DFT results

compound; space group; case; method; remark; energy of the lowest plasmon for the best-conducting or the mean polarisation [eV]
Sr3PtZn3; No. 44; -; r²SCAN, for the best-conducting or the mean polarisation; -; 7.05
Ti3N; No. 167; -; r²SCAN, for the best-conducting or the mean polarisation; above a zero of ε1 at 0.62 eV that is too damped to count; 13.73
HoAlGe; Cmcm; -; r²SCAN, for the best-conducting or the mean polarisation; above a zero of ε1 at 0.80 eV that is too damped to count; 15.69
Mn3C; No. 62; -; r²SCAN, for the best-conducting or the mean polarisation; above a zero of ε1 at 0.36 eV that is too damped to count; 17.45
Fe7Ni; Im-3m; -; r²SCAN, for the best-conducting or the mean polarisation; -; 7.11
Heusler ErAu2In; -; wavelength: 350, thickness: 10; PBEsol, for the best-conducting or the mean polarisation; above a zero of ε1 at 3.22 eV that is too damped to count; 12.18
Sc3GeTe2; No. 166; -; r²SCAN, for the best-conducting or the mean polarisation; above a zero of ε1 at 0.79 eV that is too damped to count; 16.43
BaPdGa; No. 198; -; r²SCAN, for the best-conducting or the mean polarisation; above a zero of ε1 at 1.00 eV that is too damped to count; 8.45